Au2PdNiBa6 (R3, #146)
functional: DFT (r2SCAN)
plasma energy: 1.62 eV
square root of the mean-square Fermi velocity: 3.03 ×10⁵ m/s
ρ_0λ product: 60.8 ×10⁻¹⁶ Ω m²
lowest free-carrier plasma energy: 1.54 eV
maximum plasma frequency: 1.78 eV
product of resistivity and electron mean free path along the most favourable axis: 53.1 ×10⁻¹⁶ Ω m²

Ga3Ni4Sr2Si (P-4m2, #115)
functional: DFT (r2SCAN)
plasma energy: 4.11 eV
square root of the mean-square Fermi velocity: 4.36 ×10⁵ m/s
ρ_0λ product: 13.4 ×10⁻¹⁶ Ω m²
lowest free-carrier plasma energy: 2.73 eV
maximum plasma frequency: 4.65 eV
product of resistivity and electron mean free path along the most favourable axis: 10.5 ×10⁻¹⁶ Ω m²

Pt2Mn2O7 (Fd-3m, #227)
functional: r2SCAN+U
plasma energy: 1.59 eV
square root of the mean-square Fermi velocity: 1.97 ×10⁵ m/s
ρ_0λ product: 41.5 ×10⁻¹⁶ Ω m²
degree of transport spin polarisation: 100 %

Ir6CrW (P-6m2, #187)
functional: DFT (r2SCAN)
plasma energy: 5.12 eV
square root of the mean-square Fermi velocity: 4.82 ×10⁵ m/s
ρ_0λ product: 9.83 ×10⁻¹⁶ Ω m²
lowest free-carrier plasma energy: 4.76 eV
maximum plasma frequency: 5.78 eV
product of resistivity and electron mean free path along the most favourable axis: 7.39 ×10⁻¹⁶ Ω m²

Rh3Nb (P6_3/mmc, #194)
functional: DFT (r2SCAN)
plasma energy: 5.35 eV
square root of the mean-square Fermi velocity: 5.19 ×10⁵ m/s
ρ_0λ product: 9.30 ×10⁻¹⁶ Ω m²
lowest free-carrier plasma energy: 5.26 eV
maximum plasma frequency: 5.54 eV
product of resistivity and electron mean free path along the most favourable axis: 8.37 ×10⁻¹⁶ Ω m²

LiSn3I8 (R-3m)
functional: r2SCAN+rVV10
plasma energy: 1.23 eV
square root of the mean-square Fermi velocity: 1.60 ×10⁵ m/s
ρ_0λ product: 58.4 ×10⁻¹⁶ Ω m²
lowest free-carrier plasma energy: 1.17 eV
maximum plasma frequency: 1.33 eV
product of resistivity and electron mean free path along the most favourable axis: 57.5 ×10⁻¹⁶ Ω m²

PtIr3Zr4 (Pm, #6)
functional: DFT (r2SCAN)
plasma energy: 3.41 eV
square root of the mean-square Fermi velocity: 3.26 ×10⁵ m/s
ρ_0λ product: 15.2 ×10⁻¹⁶ Ω m²
lowest free-carrier plasma energy: 2.98 eV
maximum plasma frequency: 3.78 eV
product of resistivity and electron mean free path along the most favourable axis: 12.1 ×10⁻¹⁶ Ω m²

Ti2HfSe (Cmcm, #63)
functional: DFT (r2SCAN)
plasma energy: 2.41 eV
square root of the mean-square Fermi velocity: 2.60 ×10⁵ m/s
ρ_0λ product: 24.1 ×10⁻¹⁶ Ω m²
lowest free-carrier plasma energy: 2.27 eV
maximum plasma frequency: 2.57 eV
product of resistivity and electron mean free path along the most favourable axis: 23.4 ×10⁻¹⁶ Ω m²